Simulation summary

PBEsol ΔSCF on r2SCAN+rVV10 geometries gives a surface Pd atom (bonded to H and 9 Pd, and to As of the adsorbate; 0.1 Å above the adsorbate-free surface's top heavy atom) beside reacted AsH3 (split into As (on Pd) and 3 × H (on Pd)) on clean Pd(111) surface (areal coverage of 0.95 per square nanometer) (remark: its lab check passed, but had no case like this; other products may be lower) a core-level Pd 3d5/2 binding energy (from the Fermi level, calibrated to one measured line) of 335.81 eV and a core-level Pd 3d5/2 binding-energy shift (relative to the substrate's own line) of 0.73 eV.